At the r²SCAN+U level, CrNbVO6 [P42nm] shows a largest atomic moment of 2.39 μB, a magnetisation of 0.49 T and a lead of parallel spins over the best other order of 13 meV per magnetic atom.

At the r²SCAN+rVV10 level, Ni5MgAs4 [P42mc] shows a volume of 13.9 Å³/atom.

According to r2SCAN, SrZr(BO3)2 [R-3] has a formation energy of -3.17 eV/atom.

At the r²SCAN+rVV10 level, Tl2PoTe3 [P-3m1] (remark: without spin-orbit coupling) shows a theoretical band gap of 0.00 eV.

At the r2SCAN level, Ga4Mg4NaK2NH2O2F24 [P1] shows a volume of 13.6 Å³/atom.

At the r²SCAN+U level, PtNiDyO4 [P-1] shows a formation energy of -2.00 eV/atom.

According to r²SCAN+U+rVV10, Cu3Mo2O9 [P-1] has a bulk modulus of 55 GPa.

At the PBEsol level, Zn3Be3P4 [Pmm2] shows a volume of 15.5 Å³/atom.

According to r2SCAN, Zn3Mn2V5 [Pmma] has a formation energy of -0.12 eV/atom.

According to r2SCAN, In5Fe3O12 [P-6m2] has a volume of 12.2 Å³/atom.

According to r2SCAN, CuSrLi3S3 [R3m] has a bulk modulus of 53 GPa.

According to r2SCAN, Ti4O3N2 [Pmmn] has a theoretical band gap of 0.00 eV.

According to r2SCAN, AlHfMg [Cmcm] has a density of 6.34 g/cm³, an energy above competing phases of 30 meV/atom, a cohesive energy of 4.17 eV/atom and a states at Fermi level of 0.48 per eV per atom.

At the r²SCAN+rVV10 level, CrAlCoBSe6 [P1] shows a theoretical band gap of 0.00 eV.

According to GW (G₀W₀@r²SCAN), S6O18 [P-1] has a theoretical band gap of 9.59 eV.

According to r2SCAN, alpha-Ca2SiO4 [P-3m1] has a formation energy of -3.20 eV/atom. In experiments on Ca2SiO4 (phase not stated), the formation enthalpy is -2307.5 kJ/mol (single crystal, 298 K).